Q: What does AM05 give for trigonal GaIn2Sb3 (P3m1)?
A: The c44 is 21.25 GPa.

Task: estimate the r2SCAN meta-GGA result for Pb4TeSe3 (R3m).
Answer: c44 15.30 GPa, Voigt-Reuss-Hill Poisson ratio ν_VRH 0.295, longitudinal acoustic velocity (polycrystalline average) 2.649 km/s, transverse wave speed c_T in a polycrystalline solid 1.427 km/s and Debye temperature from elastic constants 150.3 K

Task: estimate the SevenNet-0 (machine-learned potential) result for trigonal Si3Ge2Sn (P3m1).
Answer: c44 22.37 GPa

Task: estimate the PET-OMAD-S+D3(BJ) (machine-learned potential) result for trigonal Cd2AsI (P3m1).
Answer: c44 2.59 GPa and Voigt-Reuss-Hill Poisson ratio ν_VRH 0.377